At the HSE03 level, PuRh₃ in Pm3̄m shows a calculated E_gap of 0.0 eV. As measured, PuRh3 (Pm-3m) has a band gap of 0 eV (AuCu3 type, metallic, no gap).

At the r²SCAN+SOC level, a (110) slab of Cu₃PdPt₂ in P4/mmm (7.7 Å film) shows a calculated E_gap of 0.0 eV.